DFT results

Cu2Fe3S10 [P1] / DFT-r2SCAN / incompressibility: 120 GPa
Nb4VS4 [I4/m] / DFT-r2SCAN / incompressibility: 144 GPa
InSnTe2 [R-3m] / r²SCAN+rVV10 / incompressibility: 48 GPa
SrBe2BO4F [P31c] / DFT-r2SCAN / incompressibility: 165 GPa
BaAl2O4 [P63/mcm] / DFT-r2SCAN / incompressibility: 97 GPa
CsInF3 [Fm-3m] / r²SCAN+rVV10 / incompressibility: 41 GPa
NaY5W12O32 [P2/m] / DFT-r2SCAN / incompressibility: 144 GPa
Cd3In3As2PSe3 [Cm] / DFT-r2SCAN / incompressibility: 56 GPa